First-principles data

Ag<sub>8</sub>InSbBi<sub>2</sub> (No. 115), superlattice with 1/1 periodicity by DFT (r2SCAN) => formation energy 0.10 eV/atom
ordered Hf<sub>0.5</sub>Ti<sub>0.5</sub>Nb<sub>2</sub> (No. 38), superlattice with 1/1 periodicity by DFT-PBEsol => formation energy 0.06 eV/atom
Co<sub>3</sub>NiSr<sub>4</sub> (No. 25) by DFT (r2SCAN) (remark: doubtful: it includes the strain energy of another functional's geometry) => formation energy 0.28 eV/atom
CuPdTi<sub>2</sub>Hf<sub>2</sub> (No. 65), superlattice with 1/1 periodicity by DFT-PBEsol => formation energy -0.29 eV/atom
ordered Zr<sub>0.5</sub>Ti<sub>0.5</sub>Al<sub>3</sub> (No. 129), superlattice with 2/2 periodicity by DFT (r2SCAN) => formation energy -0.48 eV/atom
MnO4W (Cmcm, orthorhombic) by DFT-PBEsol (remark: not the ground state) => formation energy -1.90 eV/atom [experiment: MnO4W (P2/c): formation enthalpy = -2.2549 eV/atom (298 K)]
PNCl<sub>2</sub> (No. 36) by MS1 (remark: doubtful: it includes the strain energy of another functional's geometry) => formation energy -0.64 eV/atom [experiment: P4N4Cl8 (phase not stated): formation enthalpy = -259.2 kcal/mol (relative to white phosphorus)]
Ga<sub>2</sub>CoIr<sub>2</sub>FeMn<sub>2</sub> (No. 115) by PET-OMat-S (machine-learned potential) => formation energy -0.27 eV/atom
Ru<sub>2</sub>Al<sub>2</sub>Cu (No. 13), superlattice with 2/2 periodicity by DFT-PBEsol => formation energy -0.21 eV/atom
CuIrTi<sub>2</sub>Zr<sub>2</sub> (No. 25), superlattice with 2/2 periodicity by hybrid DFT (HSE06) (remark: doubtful: it includes the strain energy of another functional's geometry) => formation energy -0.38 eV/atom
ordered Cd<sub>0.75</sub>Mg<sub>0.25</sub>S (No. 160) by DFT (r2SCAN) => formation energy -1.01 eV/atom
Mg<sub>2</sub>BeSSe<sub>2</sub> (No. 44) by DFT (LDA) (remark: doubtful: it includes the strain energy of another functional's geometry) => formation energy -1.12 eV/atom
TaNbRu2Co2Pt2 (Pmmm), 2 + 2 superlattice by DFT-PBEsol => formation energy -0.42 eV/atom
ordered TiZn<sub>0.5</sub>Cd<sub>0.5</sub>Mg<sub>2</sub> (No. 123), superlattice with 1/1 periodicity by DFT-PBEsol (remark: not the ground state; doubtful) => formation energy 0.04 eV/atom
V<sub>4</sub>Mo (No. 87) by DFT (r2SCAN) => formation energy -0.06 eV/atom
CoSi (No. 62) by DFT-PBEsol => formation energy -0.62 eV/atom [experiment: CoSi (P213): formation enthalpy = -100.4 kJ/mol (298 K)]